At the r2SCAN ΔSCF on r2SCAN+rVV10 geometries level, a surface Ru atom (bonded to 9 Ru, and to W of the adsorbate; 0.1 Å below the adsorbate-free surface's top heavy atom) beside intact adsorbed WCl5 on clean Ru(0001) surface (at a coverage of 0.99/nm²) (remark: its lab check passed, but had no case like this; at best metastable, as a reacted form is lower) shows a core-level Ru 3d5/2 binding energy (from the Fermi level, calibrated to one measured line) of 279.71 eV, a core-level Ru 3d5/2 binding-energy shift (relative to the substrate's own line) of -0.29 eV, an initial-state part of the Ru 3d5/2 shift (relative to the substrate's own line) of -0.29 eV and a final-state (screening) part of the Ru 3d5/2 shift (relative to the substrate's own line) of 0.00 eV.

According to r2SCAN ΔSCF on r2SCAN+rVV10 geometries, a surface Ru atom (bonded to 6 Al and 4 Ru, and to 2 Cl of the adsorbate; 0.2 Å above the adsorbate-free surface's top heavy atom) beside reacted SnCl4 (split into Cl2Sn (on Ru) and 2 × Cl (on Al and Ru)) on clean RuAl(110) (at a coverage of 1.00/nm²) (remark: its lab check passed, but had no case like this; its calibration, in a metal, may not carry over; other products may be lower) has a core-level Ru 3d5/2 binding energy (from the Fermi level, calibrated to one measured line) of 278.87 eV.